Simulation summary

Formula & Case & Method & Remark & Result \\
\hline
hydroxylated anatase TiO2(001) surface bearing 4.7 terminal OH/nm², after 1.6 OH/nm² were substituted by F & simulation cell with a 1.28 nm² cross-section parallel to the surface & r²SCAN+rVV10 & a rebuilt layer, which a real surface needn't reach; from a provisional projection & ⟨ICOHP⟩ of intact Ti–O back bonds, before modification, surface Ti sites taking up 1 added F -4.20 eV; mean ICOHP per intact Ti–O back bond in the modified surface, surface Ti carrying 1 added F -4.42 eV \\
OH-terminated a-InGaZnO4 with 0.9 HCl/nm² adsorbed (rearranged structure) & simulation cell with a 1.16 nm² cross-section parallel to the surface & r²SCAN+rVV10 & a rebuilt layer, which a real surface needn't reach; from a provisional projection; one patch of a glass that a learned potential made & ⟨ICOHP⟩ of intact In–O back bonds, before modification, surface In sites taking up 1 added Cl -3.20 eV; mean ICOHP per intact In–O back bond in the modified surface, surface In carrying 1 added Cl -3.12 eV \\